Task: estimate the PBEsol result for ordered ZnSe₀.₁₂₅Te₀.₈₇₅ in R3m, no. 160.
Answer: electron effective mass m* 0.11 m₀

Task: estimate the HSE06 result for Rb2ZnHgF6 in Fm-3m.
Answer: electron effective mass m* 0.45 m₀

Task: estimate the r2SCAN result for the potassium sodium thallium chloride KNaTl₂Cl₈ in I4̄, no. 82 (-3% uniaxial strain along [100]).
Answer: electron effective mass m* 0.58 m₀

Q: What does PBEsol give for anti-Ruddlesden–Popper Ca₄Bi₂O (+2.4% shear strain between [001] and [100])?
A: The electron effective mass m* is 0.20 m₀.

Q: What does r2SCAN give for GdSbO₄ in I4₁/a, no. 88?
A: The electron effective mass m* is 0.40 m₀.

Task: estimate the HISS result for C₆Al₂Cl₁₀N₂S₄ in P1̄, no. 2 (at 4.5 GPa).
Answer: electron effective mass m* 1.92 m₀

Q: What does WC give for CaHgPH in P6₃mc, no. 186?
A: The electron effective mass m* is 0.28 m₀.

Task: estimate the r2SCAN result for Cd₅Zn₂STe₆ in Cm, no. 8.
Answer: electron effective mass m* 0.10 m₀

Q: What does HSE06+D3 give for C₄H₁₂Br₄FeAs in F4̄3m, no. 216 (+4.5% shear strain between [001] and [110]) (remark: doubtful: the result may have an error that comes from the set-up or the analysis)?
A: The electron effective mass m* is 3.37 m₀.

Q: What does r2SCAN give for the lead titanium tin oxide Pb₃Ti₂SnO₉ in Cm, no. 8 (-4.5% uniaxial strain along [001])?
A: The electron effective mass m* is 1.44 m₀.

Q: What does PBEsol give for Cs₄Rb₄ZnHgBi₄ in C2/m, no. 12 (at 0.5 GPa)?
A: The electron effective mass m* is 0.23 m₀.

Task: estimate the SCAN+rVV10 result for KZnSbBr2Cl4 in C2.
Answer: electron effective mass m* 1.21 m₀

Task: estimate the AM05 result for HgZn2Te3 in Imm2.
Answer: electron effective mass m* 0.04 m₀

Task: estimate the PBEsol result for Ba6MoWO12 in R-3 (+2% biaxial strain in the (10-10) plane, other dimensions held) (remark: doubtful).
Answer: electron effective mass m* 1.69 m₀

Q: What does TASK give for C₈H₁₈N₂Te₄ in C2/m, no. 12?
A: The electron effective mass m* is 1.42 m₀.

Q: What does r2SCAN+D3(BJ) give for C₃H₆N₁₀O₃ in P1, no. 1 (at 4 GPa) (remark: doubtful)?
A: The electron effective mass m* is 4.65 m₀.

Task: estimate the r2SCAN result for alpha-sodium monouranate (+1.5% shear strain between [010] and [100]) (remark: doubtful).
Answer: electron effective mass m* 9.25 m₀

Q: What does TASK give for the rubidium lithium gold hydride Rb₂LiAuH₆ in I4/mmm, no. 139 (+0.5% uniaxial strain along [100]) (remark: doubtful)?
A: The electron effective mass m* is 1.33 m₀.

Task: estimate the HSE06 result for La₂S₂HF in P6̄m2, no. 187 (on the lattice of La2Se2HF).
Answer: electron effective mass m* 0.44 m₀

Q: What does LAK give for bismuth scandate in R3m, no. 160?
A: The electron effective mass m* is 0.35 m₀.

Q: What does PBEsol give for Mg2NaAlSe4 in I-42m?
A: The electron effective mass m* is 0.20 m₀.

Q: What does HSE06 give for elpasolite Cs₂NaInBr₆?
A: The electron effective mass m* is 0.34 m₀.

Task: estimate the r2SCAN result for PbCd3S4 in Pm.
Answer: electron effective mass m* 0.31 m₀

Q: What does LDA give for Ba4Ca2SnGeTe8 in C2/m (+4.5% shear strain between [001] and [010]) (remark: doubtful)?
A: The electron effective mass m* is 0.27 m₀.

Task: estimate the GFN1-xTB (tight binding) result for WSSe in Pm, no. 6 (+1.5% uniaxial strain along [001]) (remark: doubtful: it relaxed to a cell whose proportions differ from the given one's by over 8%).
Answer: electron effective mass m* 0.76 m₀

Task: estimate the BEEF-vdW result for KHgN3O6 in R3.
Answer: electron effective mass m* 0.42 m₀

Q: What does MS-PBEl give for Ag₂Al₂S₃Te in C2, no. 5?
A: The electron effective mass m* is 0.22 m₀.

Q: What does PBEsol give for Na₂Ta₂Se₃S in P3m1, no. 156 (+2% biaxial strain in the (0001) plane)?
A: The electron effective mass m* is 0.52 m₀.

Task: estimate the r2SCAN result for the barium bismuth oxide Ba₂Bi₂O₅ in P2₁/c, no. 14 (+1.5% uniaxial strain along [010]).
Answer: electron effective mass m* 0.56 m₀

Q: What does PBEsol give for the indium gallium aluminum antimonide InGaAl₃Sb₅ in Cm, no. 8 (-0.8% biaxial strain in the (001) plane)?
A: The electron effective mass m* is 0.05 m₀.

Q: What does r2SCAN give for ZnPb₄S₄Se in P1, no. 1 (remark: doubtful)?
A: The electron effective mass m* is 0.27 m₀.

Q: What does r2SCAN give for the titanium platinum nickel germanide Ti₅Pt₄NiGe₅ in R3m, no. 160 (at 6 GPa)?
A: The electron effective mass m* is 2.32 m₀.